Calculated properties

MnCuCd2 [P4/mmm], +1.2% biaxial strain in the (001) plane by PBEsol → net magnetic moment 0.94 μB per atom
B2 AlRu [Pm-3m] by PBEsol → density of states within about 0.2 eV of the Fermi level 0.773 states/eV per atom, mean Fermi velocity 5.696 10⁵ m/s
MgGaAlO₄ [Imma], -2% equibiaxial strain in (001) by PBE → lattice constant a 5.715 Å, lattice constant b 5.794 Å, lattice constant c 8.522 Å, density 4.354 g/cm³, mean distance to the nearest neighbour 1.949 Å, shortest distance from Al to its first shell of neighbours 1.931 Å
zirconium dioxide [Pca2₁], (001) biaxial strain, ε∥ = +1%, ε⊥ = 0 by PBEsol → calculated band gap 3.83 eV [lab value: unstrained ZrO2 (phase not stated): band gap = 5.8 eV]
lithium tetrachloroaluminate, free-standing 2D crystal by PBE → calculated smallest direct gap 4.679 eV
K₂BiNbO₆ [Pmm2] by PBEsol → density 5.739 g/cm³, mean distance to the nearest neighbour 2.147 Å, lattice constant a 4.080 Å, lattice constant b 8.142 Å, lattice constant c 4.146 Å, mean distance from the Bi site to its 6 nearest neighbours 2.080 Å
PtSTe [P-6m2] by optB88-vdW → formation energy -0.01 eV per atom
YAl₃Ga₂N₆ [P3m1], -1.2% equibiaxial strain in (0001) by PBEsol (remark: without LO-TO splitting) → highest zone-center phonon frequency 756 cm⁻¹